compound; space group; case; method; remark; volume [Å³ per atom]
Cr3Au5; Cmmm, no. 65; at 4 GPa; PBEsol; not the ground state; 16
Rb3MnO4; I-42m, no. 121; at 1 GPa; PET-OMat-S (machine-learned potential); -; 21